Simulation summary

PBEsol on HSE06 geometries gives a substitutional C impurity at the B site adjacent to a missing B atom in zinc-blende boron nitride (charge -1, spin 1/2, about Cs symmetry, nucleus: N with 3 B at 1.51 to 1.52 Å, with the most spin) a ¹⁴N isotropic hyperfine coupling constant of 34.0 MHz, an axial part b of the ¹⁴N hyperfine interaction (A∥ = a_iso + 2b) of 24.5 MHz, a ¹⁴N quadrupole coupling constant e²qQ/h of 0.83 MHz and a net spin within the atom's Voronoi cell of 0.464 electrons.

PBEsol on HSE06 geometries gives a substitutional B impurity at the Al site adjacent to a substitutional Y impurity at the Al site in AlN (aluminum nitride) (charge -1, spin 1/2, about Cs symmetry, nucleus: N with 1 B at 1.59 Å and 3 Al at 1.91 to 1.92 Å, 1.59 Å from the atom with the most spin, mean of 2 alike) a ¹⁴N isotropic hyperfine coupling constant of 14.0 MHz, an axial part b of the ¹⁴N hyperfine interaction (A∥ = a_iso + 2b) of 1.70 MHz, a ¹⁴N quadrupole coupling constant e²qQ/h of 1.40 MHz and a net spin within the atom's Voronoi cell of 0.044 electrons.

DD-PBE0 on HSE06 geometries gives As on N's site next to B on Ga's site in wurtzite GaN (P63mc) (charge +1, spin 1/2, about Cs symmetry, nucleus: N with 1 B at 1.57 Å and 3 Ga at 2.01 to 2.06 Å, 2.87 Å from the atom with the most spin, mean of 3 alike) a ¹⁴N isotropic hyperfine coupling constant of 10.9 MHz, an axial part b of the ¹⁴N hyperfine interaction (A∥ = a_iso + 2b) of 4.58 MHz, a ¹⁴N quadrupole coupling constant e²qQ/h of -0.94 MHz and a net spin within the atom's Voronoi cell of 0.088 electrons.